First-principles data

monoclinic Tl2In3Br3I2 (C2/m, no. 12) / r²SCAN / avg. distance from Tl to its 6 NNs: 3.410 angstrom / avg. distance from In to its 6 NNs: 3.429 angstrom
monoclinic Fr2Tl2I3Br (Pm, no. 6) / PBEsol / avg. distance from Tl to its 6 NNs: 3.462 angstrom